Simulation summary

1. o-HfO2 (Pca21), Mg–C defect pair (MgHf–CO), charge +2, at a 3-fold site of O, C1 symmetry, local vibrational mode: the highest of 3, mainly a stretch of O-C: r²SCAN kinetic energy distribution (KED) fraction for the C atom in the defect 0.61, fraction of the mode's kinetic energy on one O atom 1.30 Å from the defect C atom 0.33, fraction of the mode's kinetic energy on one O atom 1.32 Å from the defect C atom 0.05
2. wurtzite ZnO (P63mc), N on O's site next to interstitial Li, charge 0, Cs symmetry, local vibrational mode: the 2nd highest of 6: r²SCAN kinetic energy distribution (KED) fraction for the N atom in the defect 0.77, kinetic energy distribution (KED) fraction for the Li atom in the defect 0.04, squared amplitude of the normalised mass-weighted eigenvector on a Zn atom 1.94 Å from the defect N, larger of 2 such values 0.03, lower of the kinetic energy distribution (KED) fractions for the 2 zinc atoms 1.94 Å from the defect's nitrogen 0.03, polar angle θ of the displacement relative to c (defect N) 87 deg